| Formula | Case | Theory | Result |
|---|---|---|---|
| first saddle point along the Si–O bond-breaking path for Si(OSiH3)(OH)2-OSiH3 (SiO2 cluster model) + H2O in the aqueous phase | 4 further explicit waters, in pure water, associative path; at this point: Si-O forms | ωB97M-V/SMD//B3LYP-D4 | bond order (Wiberg) of the Si–O linkage to the departing fragment 0.69; IAO charge on the central Si atom 1.89 e; charge of the departing O atom in the intrinsic atomic orbital basis -1.02 e; Wiberg index of the developing Si···O bond 0.22 |
| the second transition state in the aqueous cleavage of the Si-O bond of SiF3-OHf(OH)3 (a cluster model of a silicate of Hf) by HF2⁻ | 3 further explicit waters, etchant at 1 mol/L, associative path; at this point: Si-F forms and H transfer | ωB97M-V/SMD//B3LYP-D4 | bond order (Wiberg) of the Si–O linkage to the departing fragment 0.73; IAO charge on the central Si atom 1.99 e; charge of the departing O atom in the intrinsic atomic orbital basis -0.96 e; Wiberg index of the developing Si···F bond 0.12 |
| first intermediate in the aqueous cleavage of the Si-O bond of Si(NH2)3-OSiH3 (a cluster model of silicon oxynitride) by H2F3⁻ | 3 further explicit waters, etchant at 1 mol/L, associative path; at this point: adduct | ωB97M-V/SMD//B3LYP-D4 | bond order (Wiberg) of the Si–O linkage to the departing fragment 0.66; IAO charge on the central Si atom 1.80 e; charge of the departing O atom in the intrinsic atomic orbital basis -1.02 e; Wiberg bond index of the newly formed Si–F bond 0.48 |
| intermediate in the aqueous cleavage of the Si-O bond of Si(C(CH3)3)(OH)2-OSiH3 (a cluster model of a low-k film or a silane's monolayer) by HF2⁻ | 3 further explicit waters, etchant at 1 mol/L, associative path; at this point: adduct | ωB97M-V/SMD//B3LYP-D4 | bond order (Wiberg) of the Si–O linkage to the departing fragment 0.57; IAO charge on the central Si atom 1.76 e; charge of the departing O atom in the intrinsic atomic orbital basis -1.04 e; Wiberg bond index of the newly formed Si–F bond 0.40 |